First-principles data

At the r2SCAN level, PtNiAgAl₃ (P4mm) (remark: without LO-TO splitting) shows a highest-frequency Γ mode without LO–TO splitting of 368 cm^-1.

At the r2SCAN level, Zn2ZrTi (P4mm) shows a heat of formation of -0.16 eV atom⁻¹.

At the HSE06 level, Li₃Bi (P6₃/mmc) shows a calculated band gap of 0.82 eV. In experiments on Li3Bi (Fm-3m), the band gap is 0.7 eV (thermal gap).

At the PBEsol level, Ca3PBr3 (Pm-3m) shows a bulk modulus B of 40 GPa.

At the PBE0 level, PbHg3ZnTe5 (R3m) shows an atomic volume of 36.2 Å3/atom.

According to HSE06, Nb3W2Mo2 (R-3m) has a heat of formation of -0.09 eV atom⁻¹.

At the HSE06 level, Sr₄Ir₄TlCdSi₂ (I4mm) shows a calculated band gap of 0.00 eV.

According to r²SCAN+SOC, In2AlN2As (P3m1) has an atomic volume of 17.5 Å3/atom.

At the HSE06 level, NiCd₂Zn₃O₆ (R3) shows a maximum spin magnetic moment on a single atom of 1.692 Bohr magnetons.

At the HSE06+D3(BJ) level, TiNbSe₄ (P2/m) (-1% biaxial strain in the (001) plane) shows a lowest optical phonon frequency at Γ (imaginary shown as negative) of 127.2 cm^-1.

At the PBEsol level, CaMn₂As₂ (P2₁/m) (remark: doubtful) shows a lowest optical phonon frequency at Γ (imaginary shown as negative) of 95.18 cm^-1.

According to PET-OMat-S+D3(BJ) (machine-learned potential), KTlS (P2₁/m) has a heat of formation of -0.82 eV atom⁻¹.